Crystal	Space group	System	Method	Remark	Result
stannite Cu2GeS4Zn	I-42m	substitutional vanadium on the Zn site, 1 in 4	PBEsol	doubtful: the moment doesn't fit the electron count, so bands are partly filled on this k-mesh	computed gap between filled and empty levels 0.000 eV
tetragonal perovskite KNbO3	-	substitutional Ge on the Nb site, 1 in 8	CAM-B3LYP	-	computed gap between filled and empty levels 0.000 eV; net spin moment of the cell 1 μB; largest spin moment on one atom 0.324 μB
BHO4Zn2	P21	substitutional Cu on the Zn site (site 2 of 2), 1 in 8	MGGAC	-	computed gap between filled and empty levels 1.461 eV
Al3GaInN5	Cm	substitutional C on the N site (next to 2 Al, 1 Ga and 1 In), 1 in 15	HSE06	doubtful	computed gap between filled and empty levels 1.144 eV